Calculated properties

## amorphous SiO2 with 4.1 OH per nm², reaction C11H19O2* + H2O → Hthd + OH* at a full inhibitor layer of 2,2,6,6-tetramethyl-3,5-heptanedione (enol) (bound by Hthd + OH* → C11H19O2* + H2O; 1.4 per nm²), 1.45 nm² cell, gas at 10 Pa
transition-state theory on r2SCAN+rVV10 results
remark: this method missed its lab check on layers' densities and losses; one patch of a glass that a learned potential made; the reference surface relaxed to a lower form; the slab has a lower form
log10[k_des(product) (s⁻¹)] at 250 °C: 12.5
log10 of the reaction probability at 250 °C: -11.3